DFT results

Mo2O5 (molybdenum pentoxide) (Pmmn, no. 59); r2SCAN+U; density ρ: 4.69 g/cm³